According to rev-vdW-DF2//r²SCAN+rVV10, XeF$_{2}$ on an amorphous HfO$_{2}$ film surface with [OH] = 6.7 nm⁻² (coverage 0.84 per nm², intact) (remark: not checked against measurements; one small patch, and a learned potential made the glass; at best metastable, as a reacted form is lower in r2SCAN+rVV10) has an adsorption energy (negative if bound) of -0.56 eV.
According to RPBE-D3//r²SCAN+rVV10, NH$_{3}$ adsorbed on hydroxylated monoclinic ZrO$_{2}$($\bar{1}$11) with 4.5 × 10¹⁴ bridging OH per cm² (coverage 0.75 per nm², intact) (remark: not checked against measurements; a bond of the surface opens) has an adsorption energy (negative if bound) of -1.20 eV.
At the ωB97M-V//r²SCAN+rVV10 level, SiH2(NHtBu)2 adsorbed on 4H-SiC(0001), with one OH on each top Si atom (coverage 0.56 per nm², intact) (remark: not checked against measurements; an idealized termination) shows an adsorption energy (negative if bound) of -0.77 eV.
At the r²SCAN+rVV10//rev-vdW-DF2 level, Ru(CO)4 adsorbed on Ru(0001) precovered with 3.9 H per nm² (1.02 nm² cell) (remark: the same calculation in rev-vdW-DF2 missed its lab check on clean surfaces; a ligand is bound by another atom than usual; an adsorbed state may be short-lived; the search may have missed a lower arrangement of the layer) shows an adsorption energy E$_{ads}$ (negative = bound) of -4.73 eV.
At the r²SCAN+rVV10 level, the SiF$_{4}$/Cu$_{2}$O(111) adsorption system with a bare substrate (coverage 0.81 per nm², intact) (remark: not checked against measurements; distant slab atoms move, so it may depend on the cell's size; the surface is metastable, as it has a lower form) shows an adsorption energy (negative if bound) of -0.92 eV.
At the RPA+rSE@PBEsol//r²SCAN+rVV10 level, adsorbed CF$_{2}$ on alpha-cristobalite SiO$_{2}$(101), 4.9 single SiOH/nm² (coverage 0.61 per nm², intact) (remark: not checked against measurements; at best metastable, as a reacted form is lower in r2SCAN+rVV10) shows an adsorption energy (negative if bound) of -0.33 eV.
At the r²SCAN+rVV10 level, OH on chlorinated r-TiO$_{2}$(110) with terminal and bridging Cl densities of 2.6 and 2.6 nm⁻² (coverage 0.87 per nm², intact) (remark: not checked against measurements; depends on the slab's thickness; a bond of the surface opens) shows an adsorption energy (negative if bound) of -2.39 eV.
According to rev-vdW-DF2, CH$_{3}$I on the Al/Ir-terminated (110) surface of IrAl (remark: this method missed its lab check) has an adsorption energy E$_{ads}$ (negative = bound) of -0.92 eV and a formation energy w.r.t. CH$_{4}$(g) + HI(g) + H$_{2}$(g) of -0.26 eV.
At the RPBE//rev-vdW-DF2 level, CO2 adsorbed on Ir(111) precovered with 5.8 CO per nm² (1.03 nm² cell) (remark: the same calculation in rev-vdW-DF2 missed its lab check on clean surfaces) shows an adsorption energy E$_{ads}$ (negative = bound) of 0.06 eV and an adsorption energy difference from the bare surface (positive if weaker) of -0.05 eV.
At the optB88-vdW//rev-vdW-DF2 level, atomic Cl adsorbed on Ru/Si-terminated CsCl-type RuSi(110) (remark: the same calculation in rev-vdW-DF2 missed its lab check) shows an adsorption energy E$_{ads}$ (negative = bound) of -2.99 eV and a formation energy referenced to gas-phase HCl and H$_{2}$ of -0.78 eV.
According to RPBE//rev-vdW-DF2, BHCl2 adsorbed on Rh(111) (remark: the same calculation in rev-vdW-DF2 missed its lab check) has an adsorption energy E$_{ads}$ (negative = bound) of -0.66 eV and a formation energy w.r.t. HCl(g) + BH$_{3}$(g) + H$_{2}$(g) of -2.28 eV.
According to optB88-vdW//rev-vdW-DF2, SiHCl$_{3}$ on the Si/Ti-terminated (0001) surface of Ti$_{5}$Si$_{3}$ (remark: the same calculation in rev-vdW-DF2 missed its lab check; the program warned about an electronic state) has an adsorption energy E$_{ads}$ (negative = bound) of -2.58 eV and a formation energy w.r.t. HCl(g) + SiH$_{4}$(g) + H$_{2}$(g) of -5.07 eV.
At the r²SCAN+rVV10 level, atomic F adsorbed on bare zinc-blende ZnS(110) (coverage 0.82 per nm²) (remark: this method missed its lab check; a bond of the surface opens) shows an adsorption energy (negative if bound) of -2.75 eV and an adsorption energy with respect to 1/2 F$_{2}$(g) of -1.89 eV.
At the RPA@PBEsol//r²SCAN+rVV10 level, clean alpha-phase Al$_{2}$O$_{3}$(0001) substrate after CO adsorption (coverage 0.73 per nm², intact) shows an adsorption energy (negative if bound) of -0.50 eV.
According to ωB97M-V//r²SCAN+rVV10, SiMeCl3 adsorbed on bare Ge(100), with buckled dimers (p(2×2)) (coverage 0.78 per nm², intact) (remark: the same calculation in r2SCAN+rVV10 missed its lab check; at best metastable, as a reacted form is lower in r2SCAN+rVV10) has an adsorption energy (negative if bound) of -0.61 eV.
According to ωB97M-V//r²SCAN+rVV10, AlEt3 adsorbed on Si0.5Ge0.5(100)-(2×1), with one H on each dimer atom (coverage 0.82 per nm², intact) (remark: not checked against measurements; one random arrangement of the alloy; counts from the monomer, though the vapour can be largely dimers; at best metastable, as a reacted form is lower in r2SCAN+rVV10) has an adsorption energy (negative if bound) of -0.81 eV.